Computed values

r2SCAN+rVV10 run on orthorhombic VCr2AlB4 in Pmmm, W dopant on a vanadium site (W_V), 1 in 4 finished: D(E) averaged from about 0.4 eV below to about 0.4 eV above EF = 0.358 states/eV per atom